DFT results

* gaseous Hf(OMe)4(SMe2)⁻, doublet, in loosely held pieces, anion of: (dimethyl sulfide)tetramethoxohafnium: ωB97X-D3(BJ) shortest Hf–O distance 1.984 Å, Hf–S separation 2.577 Å